When Ag2Zn2O5 in C2, monoclinic is calculated with r2SCAN+rVV10, the ρ is 6.04 g/cm³, the decomposition energy ΔEd (compound minus competing phases) is 90 meV/atom, the crystal binding energy relative to isolated atoms is 3.40 eV atom⁻¹ and the density of states at the Fermi level is 0.18 per eV per atom. We ran r2SCAN+rVV10 on NaPb in R-3m and found that its ρ is 6.06 g/cm³, its crystal binding energy relative to isolated atoms is 2.28 eV atom⁻¹ and its density of states at the Fermi level is 0.183 per eV per atom. We ran r²SCAN on Pt3Ge5 in Pnma, orthorhombic and found that its ρ is 10.88 g/cm³, its decomposition energy ΔEd (compound minus competing phases) is 129 meV/atom, its crystal binding energy relative to isolated atoms is 4.81 eV atom⁻¹ and its density of states at the Fermi level is 0.35 per eV per atom. When Si14Bi15Se6 in Cm (no spin) is calculated with r2SCAN+rVV10, the ρ is 6.49 g/cm³, the crystal binding energy relative to isolated atoms is 3.55 eV atom⁻¹ and the density of states at the Fermi level is 0.077 per eV per atom. We ran r2SCAN+rVV10 on LaSi3As5 in R3m, rhombohedral and found that its ρ is 4.76 g/cm³, its decomposition energy ΔEd (compound minus competing phases) is 259 meV/atom, its crystal binding energy relative to isolated atoms is 4.01 eV atom⁻¹ and its density of states at the Fermi level is 0.06 per eV per atom. When MnFe6In4AlO18 in Amm2 is calculated with r2SCAN+U+rVV10, the ρ is 5.77 g/cm³ and the decomposition energy ΔEd (compound minus competing phases) is 44 meV/atom. In experiments on ZrN (Fm-3m), the cohesive energy is 335 kcal/mol. In experiments on ZrN (cubic, Fm-3m), the density is 7.32 g/cm³ (293 K). We ran r²SCAN on ZrN in P63/mmc and found that its ρ is 7.23 g/cm³, its crystal binding energy relative to isolated atoms is 7.19 eV atom⁻¹ and its density of states at the Fermi level is 0.101 per eV per atom. We ran r2SCAN+U on CrCoLi2O4 in R-3m, rhombohedral and found that its ρ is 4.71 g/cm³ and its decomposition energy ΔEd (compound minus competing phases) is 6 meV/atom. When Pd3NiFe4 in I4/mmm, tetragonal is calculated with r²SCAN, the ρ is 9.51 g/cm³, the decomposition energy ΔEd (compound minus competing phases) is 35 meV/atom, the crystal binding energy relative to isolated atoms is 4.54 eV atom⁻¹ and the density of states at the Fermi level is 0.61 per eV per atom. When VMn2Mg2O5 in Immm, orthorhombic is calculated with r2SCAN+U, the ρ is 4.74 g/cm³. When Ge5C2F2 in P-1 is calculated with r2SCAN+rVV10, the ρ is 4.33 g/cm³, the decomposition energy ΔEd (compound minus competing phases) is 73 meV/atom, the crystal binding energy relative to isolated atoms is 4.83 eV atom⁻¹ and the density of states at the Fermi level is 0.01 per eV per atom. When full-Heusler AlTaFe2 is calculated with r²SCAN, the ρ is 10.52 g/cm³, the decomposition energy ΔEd (compound minus competing phases) is -36 meV/atom and the crystal binding energy relative to isolated atoms is 5.51 eV atom⁻¹.